Zn4As5P3 (space group P1, no. 1) by PBEsol → me* 0.53 mₑ
PbMn2Br6 (space group C2/m) by HSE06+D3(BJ) → me* 0.77 mₑ